Simulation summary

Task: estimate the rev-vdW-DF2 result for PdSr₂ (Fm3̄m, #225).
Answer: E_form -0.44 eV/atom